A nanosheet of gallium monotelluride was studied in DFT (PBEsol), where its valence band maximum below the vacuum level equals 5.35 eV.